## gaseous W((CH3)3CN)2(N(CH3)2)2, 10 Pa in 100 Pa of N2
unimolecular rate theory on ωB97M(2)//PBE0-D3(BJ) results
remark: the same calculation in ωB97M-V missed its lab check on main-group rates
common logarithm of the upper bound to the total one-step unimolecular thermal decomposition rate in s⁻¹ at 100 °C: -16.7
common logarithm of the upper bound to the total one-step unimolecular thermal decomposition rate in s⁻¹ at 200 °C: -10.2
common logarithm of the upper bound to the total one-step unimolecular thermal decomposition rate in s⁻¹ at 300 °C: -5.3
common logarithm of the upper bound to the total one-step unimolecular thermal decomposition rate in s⁻¹ at 400 °C: -1.8
temperature where the upper bound to the summed rate of one-step unimolecular decomposition pathways equals 0.01 s⁻¹: 395 °C